## oxygen adatom on tungsten (211)
DFT-PBEsol results
remark: not checked against measurements
adatom adsorption energy E_ads (gas-phase atom as zero, negative if bound): -8.018 eV

## adsorbate-free wurtzite-type ZnO(10-10), C atom (in C2H6In; bonded to 3 H and In; one of 2 alike) of the adsorbed product of the step InMe3 → InMe2* + Me*, coverage 0.75 per nm²
HSE06 ΔSCF on r2SCAN+rVV10 geometries results
remark: its lab check passed, but had no case like this; the product may have lower forms
binding energy E_b of the carbon 1s level with respect to the vacuum level of the surface without adsorbates (calibrated to one measured line): 289.09 eV

## amorphous ternary oxide containing indium and zinc in a mole ratio of 2 to 1, O atom (bonded to 4 In; 3.62 Å from the defect) at an O vacancy holding one H (charge +1; as H on metal; the missing O was bonded to 2 In and 1 Zn; nearest metals Zn at 1.8 Å, In at 2.1 Å, In at 2.6 Å, In at 3.7 Å and Zn at 3.8 Å)
DFT-r2SCAN results
remark: not checked against measurements; a learned potential made the glass; includes a lasting rearrangement of the glass; without the cell's charged background, about 0.2 eV higher per unit of positive charge; with the core hole its sign may differ
ΔE_B(O 1s, initial state) with respect to the pristine-film O average: 0.33 eV
O 1s binding energy shift without final-state effects, relative to the same atom in the absence of the defect: 0.21 eV

## HfZrO4 (P-1), K on Zr's site, an ordered alloy
r2SCAN with HSE06 band edges + a polaron self-interaction correction results
remark: a charge may not be stable; such peaks were too low in GaN
PL peak position for radiative electron capture by the -2 charge state: 2.22 eV

## 2H-WS2 (P63/mmc) containing 2.3×10²¹ cm⁻³ substitutional Se_S defects (6.25% of S sites), bulk layered crystal, periodic array of neutral dopants, at the undoped r2SCAN+rVV10 lattice
r2SCAN+rVV10 results
remark: not checked against measurements
mean normal strain (ε_xx + ε_yy + ε_zz)/3 on freeing the cell: 0.336 %
relative c-axis expansion expected on cell optimization: 0.549 %
stress-free strain perpendicular to c: 0.229 %
relative change in lattice parameter per unit dopant concentration: 1.46 Å3
calculated band gap change due to dopant-induced lattice strain alone: 0.026 eV

## (001) surface of monoclinic HfO2, hydroxylated with 7.6 bridging OH per nm², reaction O-AlMe(OiPr)* + H2O → O-Al(OH)(OiPr)* + CH4 (co-reactant's ligand exchange; following O-H* + AlMe2(OiPr) → O-AlMe(OiPr)* + CH4; the grafted Al is bonded to two O and one OH of the surface), 1.06 nm² cell
transition-state theory on RPBE//r2SCAN+rVV10 results
remark: r2SCAN+rVV10 missed its lab check on barriers; the barrier may be largely the molecule's release from another site
log10 of the rate constant (s⁻¹) for reaction from the adsorbed state at 400 °C: 5.8

## reaction H2* → 2 H* on Ru/Si-terminated CsCl-type RuSi(110) precovered with 14.4 H per nm², 0.97 nm² cell
optB88-vdW//rev-vdW-DF2 results
remark: the same calculation in rev-vdW-DF2 missed its lab check on clean surfaces' barriers; getting through the layer probably has a higher barrier; it binds differently on the clean surface
ΔE_TS relative to the clean surface (gas-phase reference for both): 0.29 eV

## α-cristobalite SiO2(101) with 4.9 single silanols per nm², reaction O-SiH2(NEt2)* + O3 → O-SiH(NEt2)(OOOH)* (oxidant's insertion; following O-H* + SiH2(NEt2)2 → O-SiH2(NEt2)* + HNEt2; the grafted Si is bonded to one O of the surface), 1.63 nm² cell
rev-vdW-DF2//r2SCAN+rVV10 results
remark: not checked against measurements; a lower path may exist; one determinant describes ozone poorly
ΔE‡ (from the adsorbed state): 0.42 eV
transition-state energy relative to the separated reactants: -0.07 eV
reverse barrier: 3.20 eV

## pristine rhodium (111) substrate, Br atom (bonded to Ti, and to Rh of the surface) of intact adsorbed TiBr4, coverage 1.01 per nm²
r2SCAN ΔSCF on r2SCAN+rVV10 geometries results
remark: not checked against measurements; partly dissociated, with a bond stretched by over 18%
ΔBE(Br 3d5/2) vs. Br bonded to Ti in TiBr4(g) (adsorbate-free surface work function Φ added): -2.11 eV
Br 3d5/2 BE shift, initial-state part (adsorbate-free surface WF added, reference: Br bonded to Ti in gas-phase TiBr4): 0.20 eV
Br 3d5/2 BE shift due to final-state effects, referenced to Br bound to Ti in TiBr4 vapor (WF of the adsorbate-free surface added to the BE): -2.31 eV

## ordered AlSb0.75As0.25 (P-43m, #215), Ru_i, an ordered alloy, with the pure elements as reservoirs
rev-vdW-DF2 with HSE06 band edges results
remark: a lower state may be missing; not checked against measurements
E_form (E_F at midgap): 1.98 eV
ground-state defect charge for E_F − E_V = E_g/2: 1 e

## heavily vanadium-doped ZnO (P63mc, 2.78% of the zinc replaced, 1.2×10²¹ dopant atoms/cm³), periodic array of neutral dopants, at the undoped r2SCAN lattice, no spin-orbit coupling
TASK on r2SCAN geometries results
remark: not checked against measurements
electron Fermi energy referenced to the conduction band edge: 1.087 eV

## aqueous oxidation of the Si-H bond of Si(CH3)3-H (a cluster model of hydrogen-rich SiC or SiCO) by HO2⁻, 3 further explicit waters, etchant at 1 mol/L, multistep oxidation
r2SCAN-D4/SMD//B3LYP-D4 results
remark: this method missed its lab check
free energy of the product complex with respect to the isolated reactants at 25 °C: -425.6 kJ/mol

## a single Ga adatom on bare RuAl(110)
transition-state theory on r2SCAN+rVV10 with rev-vdW-DF2's prefactor results
remark: this method missed its lab check on barriers; the program warned about an electronic state; the slab's magnetism may be an artefact
jump rate per path along the easiest diffusion direction at 25 °C: 190 s⁻¹
jump rate per path along the easiest diffusion direction at 100 °C: 25000 s⁻¹
jump rate per path along the easiest diffusion direction at 250 °C: 6.7e+06 s⁻¹
jump rate per path along the easiest diffusion direction at 400 °C: 1.5e+08 s⁻¹

## Si0.5Ge0.5(100):OH,H with OH at the Si and H at the Ge of each dimer, alternating sides of the row, recoil ejection of GeH from the surface, kick along the outward normal to the group GeH as a whole, which has 2 Ge-Ge and 1 Ge-Si bonds to the surface and whose Ge lies 2.09 Å below the highest atom, 1.22 nm² cell at 0 K
r2SCAN molecular dynamics results
remark: not checked against measurements
threshold recoil energy (at which the Ge leaves as Ge): 7.88 eV

## second transition state in the aqueous cleavage of the B-O bond of B(OH)2-OSi(OH)3 (a cluster model of borosilicate glass) by F⁻, 1 further explicit water, etchant at 1 mol/L, associative path; at this point: B-O breaks
B3LYP-D4/C-PCM results
length of the B–O bond to the leaving group: 2.431 Å
abs(ν_imag): 105 1/cm

## BN (F-43m), Ni on B's site, net spin 2 μB at charge -1 and 1 μB at charge -2
DD-r2SCAN results
remark: such values missed their lab check
vertical PL energy, conduction band electron captured by the defect at q = -1: 0.46 eV
optical ionization energy (vertical) for electron detrapping from charge -2: 1.39 eV
photon energy of vertical emission on hole capture at charge -2, if radiative: 5.28 eV
E_abs for hole photoemission to the valence band from q = -1 (vertical): 6.22 eV

## amorphous Ga2O3, O atom (bonded to 3 Ga; 3.65 Å from the defect) at an O vacancy holding one H (charge -1; as H on metal; the missing O was bonded to 3 Ga; nearest metals Ga at 1.4 Å, Ga at 1.5 Å, Ga at 2.6 Å, Ga at 2.8 Å and Ga at 3.4 Å)
DFT-r2SCAN results
remark: not checked against measurements; a learned potential made the glass; the structure isn't a minimum in HSE06; metals trap two of the electrons; without the cell's charged background, about 0.2 eV higher per unit of positive charge; with the core hole its sign may differ
ΔE_B(O 1s, initial state) with respect to the pristine-film O average: 0.79 eV
O 1s binding energy shift without final-state effects, relative to the same atom in the absence of the defect: 0.36 eV

## amorphous Ga-Zn oxide (Ga:Zn = 2:1), O atom (of a hydroxyl; neighbours Zn at 1.91 Å (which has 4 O), Zn at 1.95 Å (4 O), Zn at 2.07 Å (4 O); H at 1.017 Å; 1.02 Å from the defect) at interstitial H (charge +1; as a hydroxyl; nearest metals Zn at 2.2 Å, Zn at 2.4 Å, Zn at 2.5 Å, Ga at 2.7 Å and Zn at 2.9 Å)
r2SCAN with half a core hole results
remark: such values missed their lab check; a learned potential made the glass
O K-edge NEXAFS onset shift referenced to the same atom without the defect: 2.06 eV
O K-edge absorption centroid shift relative to the same atom without the defect: 1.28 eV

## tetragonal lead titanium oxide (P4mm, #99), Bi_Ti
DFT-HSE06 results
remark: spin-orbit coupling matters here, and is left out; the host's gap is unsure; this method missed its lab check
(+1/−1) thermodynamic transition level above the valence band edge: 0.95 eV
(+1/−1) thermodynamic transition level below the conduction band edge: 2.17 eV

## TiTaN2 (I4_1/amd, #141), Fe_i, an ordered alloy
optB86b-vdW on r2SCAN geometries results
remark: not checked against measurements
E_sol(Fe) vs. bulk Fe: 5.55 eV

## a free-standing (001) film of 6 cation layers cut from polar orthorhombic (Pca21) Hf0.5Zr0.5O2, polar axis c, Hf and Zr in alternate planes, 1×2 cell, with 2 × (OH⁻ added on the positive face and H⁺ added on the negative face), doped with 1 Mg for Hf and 1 O vacancy per 53 Å² cell, dopants in the outermost cation layer at the polarization's positive face
r2SCAN+rVV10 results
remark: not checked against measurements
average effective coordination number of Mg: 4.6
⟨d_bond⟩ of Mg: 2.037 Å
mean QTAIM charge of Mg: 1.69 e
min. V_O–Mg spacing: 2.22 Å
change in bond vectors far from the dopant atoms (mean): 0.01 Å

## sinoite (disilicon dinitride oxide), (F_O–P_Si) defect complex, charge -1, spin 1/2, about C1 symmetry, nucleus: Si with 1 O at 1.63 Å and 3 N at 1.70 to 1.73 Å, 4.7 Å from the atom with the most spin
r2SCAN on HSE06 geometries results
remark: this charge is never the stable one
spin-up minus spin-down electron count in the atom's Voronoi cell: 0.012 electrons

## Ga_As near the interface of Al2O3-capped, cation-terminated In0.5Ga0.5As(001), 0.7 Å into the In0.5Ga0.5As from interface 2, the lower cation-terminated (001) face of In0.5Ga0.5As against Al2O3, at a site bonded to 2 Ga + 2 In, Fermi level at the VBM of In0.5Ga0.5As, against α-Ga and grey As
DFT-r2SCAN results
remark: one site in one model; its depth differs with its charge; not checked against measurements
formation energy of the defect with charge q = -1: 2.03 eV
formation energy of the defect with charge q = -2: 2.58 eV

## substrate-free ZrO2 film 6 cation layers thick, cut parallel to the (001) plane of the tetragonal P42/nmc crystal, indexed on a 3.6 × 3.6 × 5.2 Å cell, with 1 × (3 O replaced by 2 N) on each face per 26 Å² cell
HSE06 on r2SCAN+rVV10 geometries results
remark: not checked against measurements; the bare film is only metastable; it may have no barrier to the lower form; only metastable
reaction energy per 3 O replaced by 2 N in the bare film, consuming NH3 and releasing H2O (negative if favorable): 5.836 eV
ionization potential change ΔI compared with the bare slab (bulk valence band top to vacuum level, both faces averaged): -2.16 eV

## vacancy-compensated Lu-doped Hf0.5Zr0.5O2 (monoclinic, P21/c) with 6.25% Lu on cation sites and 1.56% vacancies on O sites, clamped to the polar phase's (001) plane at 0% biaxial strain, in its own lowest orientation, one quasi-random Hf15Zr15Lu2O63 cell
HSE06 on r2SCAN+rVV10 geometries results
remark: not checked against measurements
energy referenced to the polar Pca21 film: -46.8 meV per formula unit

## Al(N(CH3)2)2I* → Al(N(CH3)2)2* + I* on the Al-terminated D0₂₃ ZrAl3(110) surface
rev-vdW-DF2 results
remark: this method missed its lab check
activation energy from the adsorbed reactant: 0.32 eV
TS energy vs. gas-phase reactant: -2.78 eV

## gaseous ZrF4(NCMe)⁻, doublet, rearranged, anion of: (acetonitrile)tetrafluorozirconium
ωB97X-D3(BJ) results
Hirshfeld partial charge on zirconium: 0.70 e
lowest Hirshfeld partial charge on any F atom: -0.34 e
highest Hirshfeld charge on any F atom: -0.32 e
unpaired spin population on zirconium from Hirshfeld analysis: 0.19
min. Hirshfeld spin on one F atom: 0.01
highest F Hirshfeld spin population: 0.02

## Ge(OH)3-GeH3 as a germanium cluster model, Ge-Ge bond oxidized by H2O2(aq) with NH3(aq), 3 further explicit waters, etchant at 1 mol/L, its parts already together, multistep oxidation
PBE0-D3(BJ)/SMD//B3LYP-D4 results
remark: this method missed its lab check; ωB97M-V's barriers for Ge and SiGe are far above those from measured etch rates
Gibbs free energy barrier at 25 °C (largest rise from the reactants or any preceding minimum): 87.4 kJ/mol
log10(k_Eyring/s⁻¹) per bond at 25 °C with 1 mol/L pre-associated etchant: -2.5

## gas-phase dissociative ionization e⁻ + WOCl4(thf) → WOCl3(thf) + Cl⁺ + 2 e⁻, thf: tetrahydrofuran
ωB97M-V//ωB97X-D3(BJ) results
remark: not checked against measurements
reaction threshold energy from thermochemistry at 0 K: 15.41 eV

## 4H-carborundum (P6_3mc, #186), (Mg_Si–O_i) defect complex, 4H polytype, charge +1, Cs symmetry, local vibrational mode: the only one, mainly a stretch of C-O
HSE06 at r2SCAN's lattice results
harmonic frequency: 1361 1/cm

## gallium(III) arsenide, Cr_Ga, charge 0, spin 3/2, about C3v symmetry, nucleus: As with 4 Ga at 2.45 Å, 6.14 Å from the atom with the most spin, mean of 3 alike
r2SCAN on HSE06 geometries results
remark: the isotropic part lacks core polarization; in a test radical the isotropic part was over 25% off the all-electron value
isotropic hyperfine coupling to arsenic-75: 9.24 MHz
axial hyperfine interaction parameter b for ⁷⁵As (where A∥ = a + 2b): 0.37 MHz

## dinickel silicide (Pnma, #62), Sn diffusion by exchange with a vacancy, on Ni's site, paired with a vacancy of Ni, axes b < a < c
optB86b-vdW on r2SCAN geometries results
remark: not checked against measurements
solute–vacancy binding energy (positive = attractive): 0.50 eV